Simulation summary

Q: What does DFT-PBEsol give for the (10-10) surface of Y4PdZn2Al [R-3m] (4.3 Å film)?
A: The workfunction is 3.21 eV.

Task: estimate the DFT (LDA) result for Nb2Pd(1 0 0) surface [I4/mcm] (6.3 Å slab) (remark: doubtful: it includes the strain energy of another functional's geometry).
Answer: surface energy γ 2.21 J m-2

Q: What does DFT-HSE06 give for Mg3ZnSe4 [P-43m]?
A: The theoretical maximum bandgap in the neighbourhood of the Fermi energy is 3.174 eV and the theoretical ε(lowest unoccupied) − ε(highest occupied) is 3.174 eV.

Task: estimate the DFT-HSE06 result for Mg2CuAs2O8(0 0 1) surface [P-1] (12.4 Å slab).
Answer: CBM depth below vacuum 4.74 eV

Q: What does DFT-r2SCAN give for the (10-10) surface of Pd2Ag7 [P-31m] (4.3 Å film) (remark: doubtful)?
A: The mean density of states in a window of roughly ±0.2 eV centred on EF is 0.264 states/eV per atom.

Q: What does DFT (LDA) give for a neutral iron antisite on the titanium site in Ti3FeAl3Si2 [P31m] (27-atom supercell, elemental reference states) (remark: doubtful: it includes the strain energy of another functional's geometry)?
A: The energy of formation is 1.99 eV.

Task: estimate the DFT-HSE06 result for Na4AgCl5 [R-3m].
Answer: theoretical min. direct gap 4.558 eV and harmonic mean of the directional hole effective masses 1.861 m0

Task: estimate the DFT-r2SCAN result for V5Mo [Cmmm].
Answer: mean density of states in a window of roughly ±0.2 eV centred on EF 1.365 states/eV per atom

Task: estimate the DFT-r2SCAN result for the (110) surface of MgCo3Al2 [P4/mmm] (4.0 Å film).
Answer: net magnetic moment μ 0.73 μ_B/atom

Task: estimate the MS0 result for a neutral Ba vacancy in Ba2Pd6BSb [C2/m] (30-atom cell, from the pure elements) (remark: doubtful: it includes the strain energy of another functional's geometry).
Answer: energy of formation 3.53 eV

Task: estimate the r2SCAN+rVV10 result for substitutional cadmium in W [Im-3m] (1 in every 32 substituted).
Answer: mean density of states in a window of roughly ±0.4 eV centred on EF 0.407 states/eV per atom

Task: estimate the DFT-HSE06 result for Au2Cu(1 0 0) surface [Pnma] (8.3 Å slab).
Answer: mean density of states in a window of roughly ±0.2 eV centred on EF 0.221 states/eV per atom

Q: What does OFR2 give for Ti2TaSi6 [C222] (remark: doubtful: it includes the strain energy of another functional's geometry)?
A: The enthalpy of formation is -0.50 eV per atom.

Task: estimate the DFT-PBEsol result for Cd substituting for Ca in SrCaAg3 [Cmcm] (1 in 6).
Answer: mean density of states in a window of roughly ±0.4 eV centred on EF 0.438 states/eV per atom

Task: estimate the DFT-PBEsol result for a neutral selenium-site vacancy (site 1 of 2) in Cr4SnSe8 [R-3m] (simulation box of 26 atoms).
Answer: mean density of states in a window of roughly ±0.4 eV centred on EF 0.378 states/eV per atom, degree of spin polarisation around EF 79.32 %, total magnetization of the cell 22.16 μB and largest local magnetic moment (spin contribution) 2.912 μB

Task: estimate the r2SCAN+D3(BJ) result for Au3InSb2(1 1 0) surface [I4/mmm] (8.4 Å slab).
Answer: workfunction 4.38 eV